Calculated properties

TiAl5 (C2/m) / v2-sregTM / calculated band gap Eg: 0.00 eV
FrRb4H5 (Immm), (100) surface, 6.4 Å film / HISS / calculated minimum direct band gap: 2.922 eV